Within PBEsol, PtNb (Pm-3m) (remark: doubtful: two programs disagree under PBEsol) is found to have a n at 589 nm of 1.203 and a 193 nm extinction coefficient of 2.648.

Within PBEsol, Fe7CaO12 (Im-3) (remark: not the ground state) is found to have a n at 589 nm of 2.391 and a n at 193 nm of 1.531.

CdPb3Se4 (Amm2) (at 4 GPa) was studied in TASK (remark: doubtful), where its n at 589 nm equals 4.349 and its 589 nm extinction coefficient equals 0.232.

Within mBJ, PbHgAg2S2Te2 (Aem2) (remark: doubtful) is found to have a n at 589 nm of 2.536.

Cu3Au (Pmm2) was studied in r2SCAN (remark: doubtful: two programs disagree under PBEsol), where its n at 589 nm equals 1.567 and its n at 193 nm equals 1.141.

Within PBEsol, PtSbS (P213) (at 6 GPa) (remark: doubtful) is found to have a n at 589 nm of 3.638, a 589 nm extinction coefficient of 1.770 and a n at 193 nm of 1.843.

Au2In3P5 (P4/mmm) was studied in PBEsol (remark: doubtful), where its n at 589 nm equals 2.583 and its 193 nm extinction coefficient equals 2.237.

Within HSE06, SnTl2SeTe (P21/m) (on the lattice of K2SnSeTe) is found to have a n at 589 nm of 3.796, a 589 nm extinction coefficient of 0.875, a n at 193 nm of 0.934 and a 193 nm extinction coefficient of 1.687.

HgZnSSe (P2/m) was studied in r2SCAN (remark: doubtful: two programs disagree under PBEsol), where its n at 589 nm equals 3.171 and its 589 nm extinction coefficient equals 0.493.

Within SCAN, SnHgPb2S4 (Pmm2) (remark: doubtful) is found to have a n at 589 nm of 4.282.

Within LDA, MoW4Nb3 (P4/mmm) (-3% uniaxial strain along [110]) (remark: doubtful) is found to have a n at 589 nm of 3.263.

Within PBEsol, Mo3W2Ta3 (Pmmm) (remark: doubtful: two programs disagree under PBEsol) is found to have a n at 589 nm of 2.996, a 589 nm extinction coefficient of 3.113 and a 193 nm extinction coefficient of 3.031.